First-principles data

crystal; space group; system; theory; remark; result
La2AlGaO6; R-3; -; GGA-PBEsol; -; optical constant k at λ = 193 nm 0.815
VReSe4; Cm; at a pressure of 4 GPa; DFT-LDA; -; calculated VBM–CBM gap 0.0 eV
NbIrCuAl; F-43m; -; r²SCAN; -; mean atomic volume 15 Å^3/atom
SO2 (sulfur(IV) oxide); Cc; -; HSE06+D3; -; "calculated minimum direct band gap 4.686 eV; harmonic average of the effective mass of holes over crystal directions 4.422 m_e"
SrCaAs4; C2/m; -; PET-MAD-S 1.6 (machine-learned potential); -; bulk modulus B 52 GPa
Mg2GeO4 (magnesium orthogermanate); Imma; -; MACE-MPA-0 (machine-learned potential); -; lowest Γ-point phonon frequency excluding acoustic modes (imaginary reported as negative) 148.7 1/cm
AgFe2GaTe4; C2; -; GGA-PBEsol; -; mean atomic volume 28 Å^3/atom
Lu3Co2Zn; P4/mmm; on the lattice of Y3Co2Zn; GGA-PBEsol; -; "S-wave velocity of the polycrystalline material 2.036 km/s; ΘD (elastic) 250.9 K"
MgCdTe2; P4/mmm; -; r²SCAN+D4; -; mean atomic volume 27 Å^3/atom
BaAl2ZrO6; P4/mmm; at a pressure of 20 GPa; r²SCAN; -; mean atomic volume 10 Å^3/atom
Cs2PbCl4; C2/m; -; N12; "doubtful: it relaxed to a cell whose proportions differ from the given one's by over 8%; without LO-TO splitting"; ω_max(Γ) 211 1/cm
Ba3As2P; P-62m; -; r²SCAN; -; "modulus of rigidity (Hill average) 18.76 GPa; Young's modulus E in the Hill approximation 48.20 GPa; single-crystal elastic constant C11 58.93 GPa; single-crystal elastic constant C12 28.39 GPa; single-crystal elastic constant C13 25.03 GPa"